formula & symmetry & case & method & out-of-plane strain normal to (001) [%] \\
\hline
CaSn$_2$ZnO$_4$ & I4mm, no. 107 & under biaxial strain of +2% in the (001) plane & PBE+D3(BJ) & -3.152 \\
CdIn2Se4 & I-42m & -1.2% biaxial strain in the (001) plane & DFT (PBEsol) & 1.351 \\
RbMnTe2 & I-4m2 & +3% biaxial strain in the (001) plane & DFT (PBEsol) & -5.935 \\
trimolybdenum phosphide & I$\bar{4}$2m, no. 121 & under biaxial strain of -1.2% in the (001) plane & r2SCAN meta-GGA & 1.106 \\
tetragonal strontium magnesium tungstate & - & under biaxial strain of +2% in the (001) plane & DFT (PBE) & -1.408 \\
GeHf$_5$N$_8$ & I$\bar{4}$, no. 82 & under biaxial strain of -1.5% in the (001) plane & DFT (PBE) & 3.002 \\
ordered Hf$_{0.4}$Zr$_{0.6}$O$_2$ & I4/mmm, no. 139 & under biaxial strain of +0.75% in the (001) plane & DFT (PBE) & -0.256 \\
SRO & I4/mcm, no. 140 & under biaxial strain of +2% in the (001) plane & DFT (PBE) & -1.519 \\
delta′-Ti2N & I41/amd & +1% biaxial strain in the (001) plane & DFT (PBEsol) & -0.580 \\
LaLuAl$_2$O$_6$ & I$\bar{4}$2m, no. 121 & under biaxial strain of -1% in the (001) plane & DFT (PBEsol) & 0.750 \\
RuRh2CoAl4 & P4mm & -0.75% biaxial strain in the (001) plane & DFT (PBEsol) & 0.574 \\
FePt3 & P4/mmm & +2.25% biaxial strain in the (001) plane & DFT (PBEsol) & -2.767 \\
InBP$_2$ & P$\bar{4}$m2, no. 115 & under biaxial strain of +3% in the (001) plane & r2SCAN meta-GGA & -1.969 \\
ordered Sn$_{0.25}$Si$_{0.25}$Ge$_{0.5}$ & P$\bar{4}$m2, no. 115 & under biaxial strain of -1% in the (001) plane & DFT (PBE) & 0.758 \\
Pb$_2$NbZrO$_6$ & P4/mmm, no. 123 & under biaxial strain of -4.5% in the (001) plane & DFT (PBE) & 3.556 \\
TaGa$_3$ & I4/mmm, no. 139 & under biaxial strain of +2% in the (001) plane & DFT (PBEsol) & -1.045 \\
ordered Hf$_{0.75}$Zr$_{0.25}$O$_2$ & P$\bar{4}$2m, no. 111 & under biaxial strain of +1% in the (001) plane & DFT (PBEsol) & -0.403 \\
ordered Ba$_{0.5}$Sr$_{0.5}$ZrO$_3$ & P4/mmm, no. 123 & under biaxial strain of +1.5% in the (001) plane & DFT (PBEsol) & -0.674 \\
Ba$_2$CaWS$_6$ & I4/m, no. 87 & under biaxial strain of -3% in the (001) plane & DFT (PBEsol) & 2.281 \\
hafnium orthosilicate & I$\bar{4}$m2, no. 119 & under biaxial strain of +1.5% in the (001) plane & DFT-LDA & -1.404 \\
Fe$_5$Co$_4$Ni & P4/mmm, no. 123 & under biaxial strain of -1% in the (001) plane & DFT (PBEsol) & 1.611 \\
zirconium dioxide & P4$_2$/nmc, no. 137 & under biaxial strain of -1.2% in the (001) plane & DFT (PBEsol) & 0.550 \\
WAsI & Pm, no. 6 & under biaxial strain of -4.5% in the (001) plane & r2SCAN+D3(BJ) & 2.156 \\
IrAgCuAl$_9$ & P4mm, no. 99 & under biaxial strain of +1.5% in the (001) plane & DFT (PBEsol) & -1.347 \\
AgO$_4$I & I$\bar{4}$2m, no. 121 & under biaxial strain of +1% in the (001) plane & PBE+D3(BJ) & -1.204 \\
YCrO4 & I41/a & +1% biaxial strain in the (001) plane & DFT (PBE) & -0.949 \\
PtCu3Al4 & P4/mmm & -1.5% biaxial strain in the (001) plane & DFT (PBEsol) & 2.260 \\
Hf2ZrNbO8 & P-4m2 & -1.2% biaxial strain in the (001) plane & DFT (PBEsol) & 0.597 \\
NaCrN$_2$ & I$\bar{4}$2d, no. 122 & under biaxial strain of +0.8% in the (001) plane & DFT (PBE) & -0.922 \\
RbCu$_4$Te$_3$ & P4/mmm, no. 123 & under biaxial strain of +4.5% in the (001) plane & r2SCAN meta-GGA & -6.137 \\
ZnGeSn$_2$N$_4$ & I$\bar{4}$, no. 82 & under biaxial strain of -2.4% in the (001) plane & DFT (PBEsol) & 3.370 \\
ordered GeS$_{0.5}$Te$_{0.5}$ & Cm, no. 8 & under biaxial strain of -1% in the (001) plane & r2SCAN meta-GGA & 0.804 \\